First-principles data

Within optB86b-vdW, Mo2CrRuN4 [P3m1] (P3m1 order with 9% unlike pairs) is found to have a calculated electronic band gap of 0.00 eV.

FePd7 [Fm-3m] (+2.25% biaxial strain in the (110) plane, other dimensions held) was studied in MEAM (force field), where its strain energy Es equals 17.28 meV atom⁻¹ and its average in-plane stress (σxx + σyy)/2 (tensile > 0) equals 7.935 GPa.

Within mBJ, AcCd2BiO6 [R3] is found to have a CBM effective mass of 0.43 m_e.

Ti5Se4 [I4/m] (at 2.5 GPa) was studied in r2SCAN meta-GGA, where its volumetric strain equals -2.562 %.

Within DFT-LDA, L12 Pd3Sn [Pm-3m] is found to have a polycrystalline P-wave velocity of 4.916 km/s, a polycrystalline shear wave velocity of 2.423 km/s and a Debye temperature from elastic wave velocities of 326.4 K.

Au2Ag2Ga [P4/mbm] (-3% uniaxial strain along [110]) was studied in r2SCAN meta-GGA (remark: doubtful: two programs disagree under PBEsol), where its R(589 nm) equals 83.48 %, its 589 nm extinction coefficient equals 4.137 and its refractive index at 193 nm equals 1.123.

Cu3SbS4 [P-43m] (-3% biaxial strain in the (110) plane, other dimensions held) was studied in GGA-PBEsol, where its DOS near EF (about ±0.2 eV) equals 0.557 states/eV per atom, its strain energy Es equals 7.805 meV atom⁻¹ and its average in-plane stress (σxx + σyy)/2 (tensile > 0) equals -2.196 GPa.

Within r²SCAN+rVV10, V2SSe3 [Pmn21] is found to have an a-axis length of 3.337 Å, a b-axis lattice constant of 5.915 Å, a cell length c of 12.22 Å, a ρ of 5.107 g cm⁻³, an average nearest-neighbor distance of 2.403 Å and a minimum distance from Se to its nearest neighbors of 2.453 Å.